Within HSE12, the (11-20) FeCo$_{4}$Ni surface [P3m1, trigonal] (d$_{slab}$ = 4.9 Å) (remark: doubtful: it includes the strain energy of another functional's geometry) is found to have a surface energy of 1.09 J/m2. Ba$_{2}$ZnBi$_{2}$ [Cmc2$_{1}$, orthorhombic] was studied in DFT-PBEsol, where its heat of formation equals -0.73 eV atom⁻¹. the (100) BaCuBiAs surface [P4/nmm, tetragonal] (d$_{slab}$ = 8.7 Å) was studied in hybrid DFT (HSE06) (remark: doubtful), where its electron work function equals 3.70 eV. MgGeAsP [I2$_{1}$2$_{1}$2$_{1}$, orthorhombic] was studied in DFT-PBEsol (remark: doubtful), where its electron band mass equals 0.15 m₀. A (10-10)-oriented slab of Nb$_{2}$RuAl$_{3}$ (approximately 13 Å thick, indexed in the ordered unit cell, with Ti on the outermost Al sites) was studied in DFT-PBEsol, where its density of states N(E) averaged over approximately E$_{F}$ ± 0.2 eV equals 0.710 states/eV per atom. the (100) InAl$_{2}$P$_{2}$As surface [I-4m2, tetragonal] (d$_{slab}$ = 6.0 Å) was studied in DFT (r2SCAN), where its conduction band minimum below the vacuum level equals 4.84 eV. SnGe$_{3}$C$_{6}$ [R3m, rhombohedral] was studied in r2SCAN+rVV10, where its heat of formation equals 1.04 eV atom⁻¹. Within PBEsol+D3(BJ), a H atom occupying an O lattice site in CdIn$_{2}$O$_{4}$ (cadmium indate) [I4$_{1}$/amd, tetragonal] (site fraction 1/16) is found to have a computed largest eigenvalue gap in the neighborhood of the Fermi level of 1.482 eV and a computed gap between the highest occupied and lowest unoccupied levels of 0.000 eV. The (101) surface of Pd5Cu4 [I4/mmm] (6.7 Å film) was studied in HSE03, where its electron work function equals 4.83 eV. Within AM05+U+SOC, Mn substituting for Hf in cubic Hf3N4 [I-43d] (8.33% Mn) (remark: doubtful: the moment doesn't fit the electron count, so bands are partly filled on this k-mesh) is found to have a total spin magnetic moment of the cell of 4.017 μB, a largest on-site spin moment of 3.884 μB and a maximum absolute local orbital moment of 0.013 μB. the (001) CaMgS$_{2}$ surface [Cmcm, orthorhombic] (d$_{slab}$ = 8.2 Å) was studied in rev-vdW-DF2, where its E$_{vac}$ − E$_{VBM}$ equals 5.39 eV. Within PET-MAD-S 1.6 (machine-learned potential), a neutral Ge-site vacancy (site 2 of 10) in Ge$_{10}$SiC [Cm, monoclinic] (supercell size: 36 atoms, reference: pure elements) is found to have an E$_{form}$ of 2.54 eV. When MoB (α, tetragonal, I41/amd) is measured, the density is 8.77 g/cm³ (theoretical density). MoB [P21/m] was studied in DFT (r2SCAN), where its crystal density equals 8.580 g/cc, its average nearest-neighbor distance equals 2.083 Å and its mean interatomic distance between molybdenum and its 7 nearest neighbouring atoms equals 2.354 Å. Within hybrid DFT (HSE06), the (010) CaBiO$_{2}$Cl surface [P2$_{1}$/m, monoclinic] (d$_{slab}$ = 10.2 Å) is found to have an E$_{vac}$ − E$_{VBM}$ of 6.14 eV. Within DFT (r2SCAN), the (001) Fe$_{2}$GeO$_{5}$ surface [Cmcm, orthorhombic] (d$_{slab}$ = 4.7 Å) is found to have a surface energy of 1.22 J/m2. As measured, HfSe3 (P21/m) has an optical gap of 1.02 eV (ZrSe3 type, diffuse reflectance spectroscopy). HfSe$_{3}$ (hafnium triselenide) [P2$_{1}$/m, monoclinic] was studied in DFT (LDA), where its computed band gap equals 0.23 eV. A Ta atom occupying an Al lattice site in monoclinic aluminum niobate (site fraction 1/6) was studied in r2SCAN+rVV10 (remark: doubtful: it includes the strain energy of another functional's geometry), where its energy of substitution equals 2.60 eV. Within MACE-MPA-0 (machine-learned potential), DyCd$_{2}$ [P6/mmm, hexagonal] is found to have a volume per atom of 24.6 A^3/atom. the (101) MoSi2-type Ti$_{2}$Pd surface (d$_{slab}$ = 14.7 Å) was studied in BLYP, where its electron work function equals 3.00 eV. the (100) ScNbSi surface [P4/nmm, tetragonal] (d$_{slab}$ = 3.8 Å) was studied in hybrid DFT (HSE06), where its computed band gap equals 0.00 eV. A Sn atom occupying a Pt lattice site in L12 TiPt$_{3}$ (site fraction 1/24) was studied in DFT (r2SCAN), where its energy of substitution equals 2.12 eV. Within SG4, MgLaCuGa$_{2}$ [I-4m2, tetragonal] is found to have a density of states N(E) averaged over approximately E$_{F}$ ± 0.2 eV of 0.475 states/eV per atom. Ca$_{2}$LaCu$_{4}$Si$_{4}$ [Immm, orthorhombic] was studied in DFT (r2SCAN), where its length of lattice vector a equals 4.139 Å, its cell parameter along the b axis equals 4.211 Å and its c-axis lattice parameter equals 23.42 Å. A neutral H interstitial in FeIr$_{2}$ [P2$_{1}$/m, monoclinic] (24-atom supercell) was studied in DFT-PBEsol, where its density of states N(E) averaged over approximately E$_{F}$ ± 0.4 eV equals 1.040 states/eV per atom, its electron spin polarization in an energy window around E$_{F}$ equals 0.47 %, its total spin magnetic moment of the cell equals 0.126 μB and its largest on-site spin moment equals 2.234 μB.